Calculated properties

According to DFT (r2SCAN), CaPtP (#109) has a magnetization M of 0.00 μ_B/atom.

At the hybrid DFT (HSE06) level, MgCl6 (#12) shows a calculated direct gap E_g^dir of 3.41 eV.

According to DFT (r2SCAN), the (001) surface of Mn5Fe3 (Cmmm) has a surface energy σ of 2.02 J m-2.

At the DFT (r2SCAN) level, Mg2WN3 (#15) shows a magnetization M of 0.00 μ_B/atom.